Calculated properties

We ran r2SCAN meta-GGA on orthorhombic DyPtGe2 (dysprosium platinum germanide) [Immm, no. 71] and found that its unscreened plasma energy of free electrons is 3.49 eV, its least unscreened plasma energy over polarisations is 2.47 eV, its lowest plasmon is 16.74 eV, its sunlight absorbed by an opaque piece is 49 %, its daylight through a 10 nm film is 25 % and its width of hyperbolic range is 0.00 eV.
We ran r2SCAN meta-GGA on RbOsIrP2 [I-4m2] and found that its unscreened plasma energy of free electrons is 2.91 eV, its least unscreened plasma energy over polarisations is 0.78 eV, its lowest plasmon is 0.89 eV, its width of clear window above plasmon is 0.00 eV, its sunlight absorbed by an opaque piece is 63 % and its daylight through a 10 nm film is 35 %.